Computed values

Rb₆O₂Se (P31m), at 300 K
functional: r2SCAN+rVV10
κ_lat (a axis): 0.88 W/m-K
κ_lat (b axis): 0.88 W/m-K
κ_lat (c axis): 0.43 W/m-K